At the TASK level, Si in place of C close to the boundary between the SiO₂ film and the 4H-SiC(112̄0) substrate (3.7 Å into the 4H-SiC from interface 2, at a site bonded to 4 Si) (remark: one site in one model; a metastable level in HSE06; includes a wider rearrangement of the stack; not converged with the cell's size; the same calculation in HSE06 missed its lab check) shows a transition level above valence band of 4H-SiC (+1/0) of 0.91 eV.